Computed values

Crystal  Space group  Case  Theory  Remark  Result
Ru(0001) B step with a triangular microfacet, Ta at every third edge position and a single Ru adatom at it  -  -  RPBE  the same calculation in r2SCAN+rVV10 missed its lab check on metal adatoms; the added element's arrangement is assumed  adsorption energy at the step's foot, from the free atom (negative if bound) -5.341 eV
a free-standing (100) film of 6 cation layers cut from polar orthorhombic (Pca21) HfO2  -  polar axis c, 1×2 cell, bare, doped with 2 Sm for Hf and 1 O vacancy per 51 Å² cell, dopants in the middle layers  one-shot HSE06 on r2SCAN+rVV10 orbitals and geometries  not checked against measurements; the doped film is only metastable; the k-mesh can miss a band edge; 4f levels left out  ionisation energy (face with the higher vacuum level) 8.44 eV; ionisation energy (face with the lower vacuum level) 7.74 eV; electron affinity (face with the higher vacuum level) 4.02 eV; electron affinity (face with the lower vacuum level) 3.32 eV; theoretical band gap (counting any surface states) 4.42 eV
(101) surface of α-cristobalite SiO₂ with 4.9 Q³ silanols/nm²  -  band of the bend of OH bonded to Si (the lower in wavenumber of 2 such; one mode per cell) at the reacting site after the step O-HfI3* + H2S → O-HfI2(SH)* + HI (earlier: HfI4 binds at O-H and loses I as HI), in-plane cell area of 1.6 nm²  GGA-PBEsol  such values missed their lab check in r2SCAN+rVV10; the product may have lower forms  harmonic wavenumber 867 cm-1
SiF₂N(CH₃)₂(ads) → SiFN(CH₃)₂(ads) + F(ads) on HfSi(210) (Si termination, b < c < a setting)  -  -  harmonic transition-state theory on rev-vdW-DF2  this method missed its lab check on barriers  log10 of the forward rate constant in s⁻¹ (200 °C) 10.3; log10 of the forward rate constant in s⁻¹ (300 °C) 10.8; log10 of the forward rate constant in s⁻¹ (400 °C) 11.2; log10 of the backward rate constant in s⁻¹ (300 °C, per site at unit coverages) 8.4
monoclinic ZrO2  P21/c  Al on Zr's site next to N on O's site, charge +1, spin 1/2, on the O site with 3 Zr at a mean 2.09 Å, about C1 symmetry, nucleus: Al with 4 O at 1.79 to 2.08 Å and 1 N at 1.93 Å, part of the defect, 1.93 Å from the atom with the most spin  HSE  this charge is never the stable one; the isotropic part lacks core polarization  isotropic ²⁷Al hyperfine coupling a -28.5 MHz; axial ²⁷Al hyperfine coupling b (A∥ = a + 2b) 0.74 MHz
the gas-phase dissociation S(NEt2)2 → S(NEt2) + NEt2  -  -  r2SCAN-D4//ωB97X-D3(BJ)  not checked against measurements  bond dissociation energy at 0 K 1.67 eV
cubic Pt  Fm-3m, #225  freestanding (111) thin film (t = 1.13 nm), slab of 5 atomic layers, ordered O adlayer (7.5 atoms/nm²) on the top surface  GGA-PBEsol  this method missed its lab check on elements' work functions  work function (mean of the top and bottom faces) 5.91 eV
bare a-Al₂O₃  -  C atom (in C2H5; bonded to 3 H and C) of reacted ZnEt2 (split into C2H5Zn (on O) and C2H5 (on Al)), coverage 0.90 × 10¹⁴ cm⁻²  PBEsol ΔSCF on r2SCAN+rVV10 geometries  not checked against measurements; one small patch, and a learned potential made the glass; other products may be lower  core-level C 1s binding-energy shift (relative to C bonded to 3 H and C in gaseous ZnEt2) -0.35 eV
a-InGaZnO (In:Ga:Zn = 1:4:1)  -  O atom (bonded to 2 Ga and 2 Zn; 3.45 Å from the defect) at interstitial H (charge +1; as a hydroxyl; nearest metals Ga at 2.4 Å, Zn at 2.5 Å, In at 2.6 Å, In at 2.8 Å and Zn at 3.4 Å)  r²SCAN  such values missed their lab check; a learned potential made the glass; the sign means little, as η is near 1  quadrupole coupling C_Q of ¹⁷O 4.39 MHz; field-gradient asymmetry η 0.95
HfZrO₄ (hafnium zirconium oxide)  Pc, #7  carbon–tantalum defect pair (C(O)–Ta(Hf)), polar orthorhombic phase, Hf and Zr in alternate (001) planes, charge 0, spin 1/2, on the O site with 2 Hf and 1 Zr at a mean 2.11 Å, about C1 symmetry, nucleus: O with 2 Hf at 2.05 to 2.15 Å and 1 Zr at 2.14 Å, 2.72 Å from the atom with the most spin  DD-PBE0 on HSE06 geometries  this charge is never the stable one  isotropic ¹⁷O hyperfine coupling a -16.7 MHz; axial ¹⁷O hyperfine coupling b (A∥ = a + 2b) -6.28 MHz; quadrupole coupling eQVzz/h of ¹⁷O 1.64 MHz; net spin on the atom (in its Voronoi cell) 0.041 electrons
Zn grain-boundary diffusion in bcc Mo, Σ9 (114)/[1-10] symmetric tilt boundary  -  -  GGA-PBEsol  the same calculation in r2SCAN missed its lab check  migration barrier of the pair of substitutional Zn and a vacancy on Mo sites (along [1-10]) 1.11 eV; migration barrier of the pair of substitutional Zn and a vacancy on Mo sites (along [22-1]) 1.58 eV; migration barrier of the Zn interstitial or interstitialcy (along [1-10]) 0.99 eV; migration barrier of the Zn interstitial or interstitialcy (along [22-1]) 1.89 eV
β-Si3N4  P63/m  Hf on Si's site next to Mg on Si's site, charge -1, spin 1/2, about Cs symmetry, nucleus: Si with 4 N at 1.69 to 1.72 Å, 1.69 Å from the atom with the most spin  r2SCAN on HSE06 geometries  -  net spin on the atom (in its Voronoi cell) 0.006 electrons
slab model of the orthorhombic Pca21 ZrO₂ (001) surface (free-standing, 6 cation layers)  -  P along [001], 1×2 supercell, 2 each of OH⁻ on the (+) polar surface and H⁺ on the (−) polar surface, Zr-site doping with 1 Ba plus 1 O vacancy per 53 Å² supercell, Ba in cation layer 1 counted from the (+) surface  r2SCAN+rVV10  not checked against measurements; includes a lasting rearrangement of the host  mean change on doping in the bond vectors of cation layer 1 (counted from the polarization's positive face) 0.83 Å; mean change on doping in the bond vectors of cation layer 2 (counted from the polarization's positive face) 0.24 Å; mean change on doping in the bond vectors of cation layer 3 (counted from the polarization's positive face) 0.07 Å; mean change on doping in the bond vectors of cation layer 4 (counted from the polarization's positive face) 0.03 Å; mean change on doping in the bond vectors of cation layer 5 (counted from the polarization's positive face) 0.01 Å; mean change on doping in the bond vectors of cation layer 6 (counted from the polarization's positive face) 0.01 Å
hexagonal Ti₂AlN (titanium aluminum nitride)  P6₃/mmc, #194  zinc diffusion by exchange with a vacancy, substitutional on the Al site, paired with V_Al  r²SCAN  -  Bader charge of Zn (in the lowest state) -1.10 e; magnetic moment of Zn (in the lowest state) 0.01 μB; relaxation volume (in the lowest state) -0.3 Å³; shortest Zn-Ti distance (in the lowest state) 2.82 Å; shortest Zn-Al distance (in the lowest state) 2.92 Å
GaN(10-10), with one NH2 on each top Ga and one H on each top N  -  band of the bend of NH bonded to Ga and Si (the lower in wavenumber of 2 such; one mode per cell) at the reacting site after the step N-H* + SiMe3(NMe2) → N-SiMe3* + HNMe2, 1.0 nm² cell  r2SCAN+rVV10  the product may have lower forms  harmonic wavenumber 637 cm-1
wurtzite AlN  -  germanium–magnesium defect pair (Ge(Al)–Mg(Al)), charge -1, spin 1/2, about C1 symmetry, nucleus: Mg with 4 N at 2.02 to 2.06 Å, part of the defect, 3.24 Å from the atom with the most spin  HSE  this charge is never the stable one; the isotropic part lacks core polarization  isotropic ²⁵Mg hyperfine coupling a 0.00 MHz; axial ²⁵Mg hyperfine coupling b (A∥ = a + 2b) -0.06 MHz
InN(0001) surface with spectator H adatoms away from the reaction site  -  reaction SiH2(g) + NH2* → NH(SiH3)* (insertion in a surface bond) at a surface In atom, H adatoms at 0.75 per surface atom, one of them on an adjacent In, 1.30 nm² cell  transition-state theory on RPBE//r2SCAN+rVV10  not checked against measurements; a higher saddle may lie on the way; the surface rearranged as it relaxed  log10 of the rate constant of crossing the barrier in s⁻¹ (from the adsorbed state, 400 °C) -8.0; log10 of the rate constant of crossing the barrier in s⁻¹ (from the adsorbed state, 550 °C) -4.0; log10 of the rate constant of crossing the barrier in s⁻¹ (from the adsorbed state, 700 °C) -1.2
tetragonal intermetallic TiAl  P4/mmm, #123  L1_0, loaded in hydrostatic tension, σ11 = σ22 = σ33  r²SCAN  -  triaxial modulus 3B (three times the bulk modulus) 363 GPa
clean (110) facet of RuAl  -  ordered monolayer of the thiol C6H5F9S (R-SH → RS* + ½ H2, R = 1H,1H,2H,2H-perfluorohexyl)  rev-vdW-DF2  not checked against measurements; r2SCAN+rVV10's magnetism here may be an artefact; a small difference, which magnifies errors  reaction energy per added molecule (on going from 2.28 to 2.66 per nm², negative if favourable) -3.2 eV; reaction energy per added molecule (on going from 2.66 to 3.19 per nm², negative if favourable) -2.8 eV
amorphous In-Ga-Zn oxide (In:Ga:Zn = 1:2:1)  -  O atom (neighbours Ga at 1.87 Å (which has 4 O), Zn at 2.08 Å (4 O), In at 2.18 Å (6 O), In at 2.40 Å (6 O); 2.6 Å from the defect) at an O vacancy (charge +2; the missing O was bonded to 1 In and 2 Ga; nearest metals In at 2.4 Å, Ga at 2.4 Å, Zn at 2.7 Å, Zn at 2.8 Å and Zn at 3.0 Å)  HSE06 on r2SCAN geometries  such values missed their lab check; a learned potential made the glass  quadrupole coupling C_Q of ¹⁷O -3.34 MHz; field-gradient asymmetry η 0.85
α-quartz GeO2  P3121  N on O's site next to N on O's site, charge +1, C1 symmetry, atom: one of the defect's two N, with 1 N and 2 Ge as neighbours  r²SCAN  -  on-site force constant (stiffest axis, with all other atoms held) 39.1 eV/Å²; on-site force constant (middle axis, with all other atoms held) 24.7 eV/Å²; on-site force constant (softest axis, with all other atoms held) 4.71 eV/Å²
hexagonal HfB₂ (hafnium boride)  P6/mmm, #191  zinc diffusion by exchange with a vacancy, substitutional on the Hf site, paired with V_Hf  r²SCAN  not checked against measurements; may not be converged with the cell's size  solute-vacancy binding energy (positive if they attract) -0.18 eV
bare θ-TaN(0001), Ta termination  -  ordered monolayer of the amine C10H6F17N (R-NH2 → RNH2*, R = 1H,1H,2H,2H-perfluorodecyl), areal density 3.36 nm⁻², 1-molecule supercell  optB88-vdW on rev-vdW-DF2 geometries  this kind of calculation missed its lab check; such changes were mostly too negative; noisy by about 0.05 eV  change in work function on coating -1.41 eV
4H-SiC  P6₃mc, #186  beryllium–hydrogen defect pair (Be(Si)–Hᵢ), 4H polytype, charge 0, spin 1/2, on the quasi-cubic site of Si, about C1 symmetry, nucleus: C with 3 Si at 1.86 to 1.87 Å and 1 Be at 1.93 Å, with the most spin  HSE  -  isotropic ¹³C hyperfine coupling a 29.7 MHz; axial ¹³C hyperfine coupling b (A∥ = a + 2b) 29.1 MHz; net spin on the atom (in its Voronoi cell) 0.290 electrons; net s spin on the atom (in its PAW sphere) 0.010 electrons; net p spin on the atom (in its PAW sphere) 0.165 electrons